Compound	Symmetry	Case	Method	Result
tetragonal Ti2ZrCN2	I4/mmm, #139	-4.5% biaxial strain in the (110) plane, other dimensions held	SevenNet-0 (machine-learned potential)	strain energy per atom 109.3 meV per atom; average in-plane normal stress (+ tensile, − compressive) -39.31 GPa
tetragonal hafnium zirconate (HfZrO4)	P-4m2, #115	+2.4% biaxial strain in the (001) plane, other dimensions held	PET-OMAD-S (machine-learned potential)	strain energy per atom 22.09 meV per atom; average in-plane normal stress (+ tensile, − compressive) 12.86 GPa
rock-salt calcium monotelluride	-	-1% uniaxial strain along [001]	r²SCAN	strain energy per atom 0.958 meV per atom; uniaxial normal stress (compression negative) -0.921 GPa
cubic BaTiO3	Pm-3m	+1.5% biaxial strain in the (110) plane, other dimensions held	PBE	strain energy per atom 6.870 meV per atom; average in-plane normal stress (+ tensile, − compressive) 5.460 GPa
rhombohedral LuMnNi4In2	R-3m, #166	+1.6% biaxial strain in the (0001) plane	PET-OMat-S (machine-learned potential)	strain energy per atom 5.030 meV per atom; average in-plane normal stress (+ tensile, − compressive) 3.274 GPa
orthorhombic In3AsSb2	Imm2, #44	+1.5% biaxial strain in the (001) plane	PBEsol	strain energy per atom 2.628 meV per atom; average in-plane normal stress (+ tensile, − compressive) 0.853 GPa
monoclinic Ag5NiSn2	Pm, #6	-0.5% biaxial strain in the (100) plane	SevenNet-0 (machine-learned potential)	strain energy per atom 0.139 meV per atom; average in-plane normal stress (+ tensile, − compressive) -0.261 GPa
rhombohedral YLuSe2F2	R-3m, #166	-1.6% biaxial strain in the (0001) plane	MACE-MPA-0 (machine-learned potential)	strain energy per atom 5.411 meV per atom; average in-plane normal stress (+ tensile, − compressive) -2.568 GPa